DFT results

amorphous HfO$_2$ film surface with an areal OH density of 6.7/nm², reaction O-H* + HfCpCl3 → O-Hf(C5H5)Cl2* + HCl (HfCpCl3 = trichloro(cyclopentadienyl)hafnium) at a full inhibitor layer of aniline (bound by aniline + OH* → C6H6N* + H2O; 4.2 per nm²), less one molecule per cell,, cell footprint 1.19 nm² by HSE06-D3(BJ)//r2SCAN+rVV10 (remark: not checked against measurements; one patch of a glass that a learned potential made; other bonds change too) → reaction energy to the fully separated products, referenced to the separated reactants 0.29 eV